Computed values

| crystal | space group | case | method | remark | surface energy σ [J m⁻²] |
|---|---|---|---|---|---|
| N4ScW2 (110) surface | Pnnm | - | DFT-r2SCAN | - | 1.83 |
| Pt2CuB | Pnma | (301) surface | DFT-r2SCAN | - | 1.59 |
| RhSe3Y4 (100) surface | Cmcm | - | DFT-r2SCAN | - | 0.77 |
| In3Li3Se4SiTe4 (110) surface | P2 | - | r²SCAN+rVV10 | - | 0.45 |
| Bi6O12V (0001) surface | R-3 | - | DFT-r2SCAN | perhaps lowered by a distortion | 0.19 |
| O2V(B) | - | (001) surface plane | DFT-r2SCAN | - | 0.58 |
| FeNi5Ge3 | P63/mcm | (10-12) surface | DFT-r2SCAN | - | 1.51 |
| ordered Ga0.25Al0.75N (110) surface | Pmn2_1 | - | DFT-r2SCAN | - | 2.34 |
| Ba2H4O (10-2) surface | P2_1/m | - | r²SCAN+rVV10 | - | 0.56 |
| Ba3Ga2O6 (110) surface | I4/mmm | - | DFT-r2SCAN | - | 0.65 |
| ordered Hg0.8Cd0.2Se (116) surface | I-4m2 | - | r²SCAN+rVV10 | - | 0.36 |
| HfTe | I41md | (105) surface | r²SCAN+rVV10 | - | 1.34 |